Simulation summary

- trigonal In₆PAs₄Sb [P3m1]: DFT (PBEsol) volume 28.7 Å³/atom